Calculated properties

F on O's site next to Mg on Al's site in θ-Al2O3 (C2/m) (charge -1, spin 1/2, on the O site with 3 Al at a mean 1.83 Å and the Al site with 6 O at a mean 1.93 Å, about C1 symmetry, nucleus: Al with 6 O at 1.78 to 2.04 Å, 3.23 Å from the atom with the most spin) was studied in HSE06 hybrid DFT (remark: this charge is never the stable one), where its ²⁷Al quadrupolar coupling constant equals -8.48 MHz, its quadrupolar asymmetry parameter ηQ equals 0.56, its Voronoi spin population of the atom equals 0.014 electrons, its s-orbital spin population in the atom's PAW sphere equals 0.008 electrons, its spin-up minus spin-down p occupation in the atom's PAW sphere equals 0.005 electrons and its d-orbital spin population in the atom's PAW sphere equals 0.002 electrons.
Within r2SCAN on HSE06 geometries, C on N's site next to Y on Al's site in wurtzite AlN (P63mc) (charge 0, spin 1/2, about C3v symmetry, nucleus: Al with 4 N at 1.89 to 1.95 Å, 7.15 Å from the atom with the most spin) is found to have a ²⁷Al quadrupolar coupling constant of 3.69 MHz and a Voronoi spin population of the atom of 0.001 electrons.